NaBeAs in P63/mmc; r²SCAN; bulk modulus: 48 GPa
NaLi2Mg2H7 in I4/mmm; r²SCAN; bulk modulus: 38 GPa
TlHgSbTe3 in Cc; r²SCAN+rVV10; bulk modulus: 21 GPa
LaNi2GaSi in I4mm; r²SCAN; bulk modulus: 107 GPa
AgBi(CO3)2 in R-3; r²SCAN+rVV10; bulk modulus: 75 GPa
YCuSn in P63mc; r²SCAN; bulk modulus: 84 GPa
Ho3W2B10 in C2/m; GGA-PBE; bulk modulus: 227 GPa
YZr3N4 in P4/mmm; r²SCAN; bulk modulus: 235 GPa